hexagonal Ga₂Rh₃Ba in P6/mmm, No. 191 by SevenNet-0 (machine-learned potential) → softest optical mode frequency at q = 0 (negative if unstable) 40.77 cm-1
Au3VS3Se in R3m by PBEsol → softest optical mode frequency at q = 0 (negative if unstable) 32.68 cm-1
triclinic Bi₄O₇ in P-1, No. 2, +1% biaxial strain in the (001) plane by r2SCAN → softest optical mode frequency at q = 0 (negative if unstable) 46.00 cm-1, orientationally averaged electronic relative permittivity ε_r,∞ 6.056, long-wavelength refractive index n_∞ averaged over polarisation directions 2.461
tetragonal MgB₂GeN₄ in I-42m, No. 121, at 8 GPa by PBEsol → softest optical mode frequency at q = 0 (negative if unstable) 320.4 cm-1, orientationally averaged electronic relative permittivity ε_r,∞ 5.312, long-wavelength refractive index n_∞ averaged over polarisation directions 2.305, birefringence (n_e − n_o) 0.098
LaBrI2 in Cmcm by optB88-vdW → softest optical mode frequency at q = 0 (negative if unstable) 48.39 cm-1
BaCu2 in Fd-3m by PBEsol → softest optical mode frequency at q = 0 (negative if unstable) -49.82 cm-1
CdHgS2 in R3m, at 1.5 GPa by Stillinger-Weber (force field) → softest optical mode frequency at q = 0 (negative if unstable) 44.93 cm-1
orthorhombic ordered W₀.₂₅Mo₀.₇₅Te₂ in Imm2, No. 44 by r2SCAN+rVV10 → softest optical mode frequency at q = 0 (negative if unstable) 23.31 cm-1
hexagonal ordered SrAgP₀.₅As₀.₅ in P-6m2, No. 187, at 2 GPa by r2SCAN → softest optical mode frequency at q = 0 (negative if unstable) 65.87 cm-1
Cs2OsO2Cl4 in C2/m by HSE06 → softest optical mode frequency at q = 0 (negative if unstable) 24.85 cm-1
monoclinic SnZnPbMgTe₄ in P2/m, No. 10, on the lattice of MgPbCdSnTe4 by r2SCAN → softest optical mode frequency at q = 0 (negative if unstable) -54.91 cm-1
orthorhombic Zr₃SiO in Cmcm, No. 63 by HSE06 → softest optical mode frequency at q = 0 (negative if unstable) 130.6 cm-1
orthorhombic Pd₂Nb₅Hf in Immm, No. 71, +1% biaxial strain in the (100) plane by r2SCAN → softest optical mode frequency at q = 0 (negative if unstable) 56.69 cm-1
tetragonal BaGeN₂ in P4/nmm, No. 129 by HSE06 → softest optical mode frequency at q = 0 (negative if unstable) 72.24 cm-1
FeGe2 in I4/mcm, +2.4% biaxial strain in the (110) plane, other dimensions held by r2SCAN → softest optical mode frequency at q = 0 (negative if unstable) 116.0 cm-1
TiCuIn in P63mc, on the lattice of HfCuIn by SevenNet-l3i5 (machine-learned potential) (remark: doubtful: it relaxed to a cell whose proportions differ from the given one's by over 8%) → softest optical mode frequency at q = 0 (negative if unstable) 72.09 cm-1
cubic SnInTi₆ in Pm-3, No. 200 by N12 → softest optical mode frequency at q = 0 (negative if unstable) 87.79 cm-1
rhombohedral Ga₄HgAs₄Se in R3m, No. 160 by r2SCAN → softest optical mode frequency at q = 0 (negative if unstable) 23.07 cm-1, phonon thermal conductivity κ_ph in the plane normal to c at 300 K 6.014 W/(m K)
beta-MoB in Cmcm, No. 63, +1% biaxial strain in the (010) plane by HSE06 → softest optical mode frequency at q = 0 (negative if unstable) 200.1 cm-1
trigonal BiCdCsBr₆ in P312, No. 149 by PBEsol → softest optical mode frequency at q = 0 (negative if unstable) 22.11 cm-1, orientationally averaged electronic relative permittivity ε_r,∞ 3.492, long-wavelength refractive index n_∞ averaged over polarisation directions 1.869, birefringence (n_e − n_o) -0.213
orthorhombic Bi₂La₃Se in Immm, No. 71, on the lattice of La3Bi2Te by r2SCAN → softest optical mode frequency at q = 0 (negative if unstable) 53.88 cm-1
tetragonal Ir₆RuHf in P4/mmm, No. 123 by PBEsol → softest optical mode frequency at q = 0 (negative if unstable) 120.9 cm-1, 300 K lattice-scattering resistivity in the basal plane 15.34 μΩ cm, c-axis electron-phonon resistivity at 300 K 14.54 μΩ cm, electron-phonon coupling constant λ 0.388, electron mean free path at 300 K 5.654 nm
InAlAsSb in Pmm2 by PBEsol → softest optical mode frequency at q = 0 (negative if unstable) 32.09 cm-1
NaO2Cl in C2/c, -0.5% uniaxial strain along [001] by PBEsol → softest optical mode frequency at q = 0 (negative if unstable) 67.18 cm-1, orientationally averaged electronic relative permittivity ε_r,∞ 2.685, long-wavelength refractive index n_∞ averaged over polarisation directions 1.639
trigonal OsLiF₆ in P312, No. 149 by GAM → softest optical mode frequency at q = 0 (negative if unstable) 108.3 cm-1
CsMgN3O6 in R3 by MACE-MPA-0 (machine-learned potential) → softest optical mode frequency at q = 0 (negative if unstable) 75.79 cm-1
In3Ga4P6As in R3m, +1.5% biaxial strain in the (0001) plane by HSE06 → softest optical mode frequency at q = 0 (negative if unstable) 36.99 cm-1
orthorhombic ordered AlP₀.₂₅As₀.₇₅ in Pmm2, No. 25 by AM05 → softest optical mode frequency at q = 0 (negative if unstable) 85.80 cm-1
tetragonal TaCuAg₂Te₄ in P-42m, No. 111 by rev-vdW-DF2 → softest optical mode frequency at q = 0 (negative if unstable) -38.00 cm-1
hexagonal NbSi₂ by HSE06 → softest optical mode frequency at q = 0 (negative if unstable) 149.2 cm-1
trigonal NiV₂ in P-3m1, No. 164 by HSE06 → softest optical mode frequency at q = 0 (negative if unstable) 92.09 cm-1
Zr2AuCu in P4/mmm by PBEsol → softest optical mode frequency at q = 0 (negative if unstable) 59.63 cm-1